Calculated properties

r2SCAN run on Na2AgSbS3 (P21/m) finished: averaged effective mass of the heavier carrier type (electron or hole) = 1.26 m_e, electron–hole mass asymmetry (larger mean mass divided by smaller) = 1.72
r2SCAN run on beta-Mg3As2 (P-3m1) finished: averaged effective mass of the heavier carrier type (electron or hole) = 0.33 m_e
r2SCAN+rVV10 run on tetragonal Na2SrSbH (P42/mmc) finished: averaged effective mass of the heavier carrier type (electron or hole) = 0.41 m_e, electron vs. hole anisotropy contrast = 2.4
r2SCAN+rVV10 run on orthorhombic cesium peroxide (Immm) finished: averaged effective mass of the heavier carrier type (electron or hole) = 1.71 m_e, electron–hole mass asymmetry (larger mean mass divided by smaller) = 2.86
r2SCAN+rVV10 run on orthorhombic CaInI3 (Cmcm) finished: averaged effective mass of the heavier carrier type (electron or hole) = 1.85 m_e, electron–hole mass asymmetry (larger mean mass divided by smaller) = 3.15
r2SCAN run on PbS (C2/m) finished: averaged effective mass of the heavier carrier type (electron or hole) = 0.37 m_e
r2SCAN+rVV10 run on orthorhombic strontium hafnium sulfide (Pnma) finished: averaged effective mass of the heavier carrier type (electron or hole) = 0.59 m_e
r2SCAN+rVV10 run on cubic Sr3PbSe4 (Pm-3m) finished: averaged effective mass of the heavier carrier type (electron or hole) = 0.20 m_e
r2SCAN+rVV10 run on SnGeS2 (Pmc21) finished: averaged effective mass of the heavier carrier type (electron or hole) = 0.54 m_e
r2SCAN+rVV10 run on orthorhombic ZnBe2I4Br2 (Ibam) finished: averaged effective mass of the heavier carrier type (electron or hole) = 1.66 m_e, electron–hole mass asymmetry (larger mean mass divided by smaller) = 1.19
r2SCAN run on NaCdP (Pnma) finished: averaged effective mass of the heavier carrier type (electron or hole) = 0.61 m_e
r2SCAN+rVV10 run on trigonal CsGeIBr2 (P31) finished: averaged effective mass of the heavier carrier type (electron or hole) = 0.30 m_e
r2SCAN+rVV10 run on cubic Cs2KScI6 (Fm-3m) finished: averaged effective mass of the heavier carrier type (electron or hole) = 2.54 m_e, electron–hole mass asymmetry (larger mean mass divided by smaller) = 1.68
r2SCAN run on orthorhombic potassium triselenide (Cmc21) finished: averaged effective mass of the heavier carrier type (electron or hole) = 2.13 m_e